Calculated properties

CsCdClI2 [Pmmm], -0.5% biaxial strain in the (010) plane | PBE (remark: doubtful) | average electron effective mass 0.43 m0
HfZn [Pm-3m] | optB88-vdW | Voigt–Reuss–Hill shear modulus 45.25 GPa | Young's modulus (Voigt–Reuss–Hill average) 120.0 GPa | elastic constant C11 142.8 GPa | elastic constant C12 100.6 GPa | elastic constant C44 75.00 GPa | Voigt-Reuss-Hill Poisson ratio ν_VRH 0.326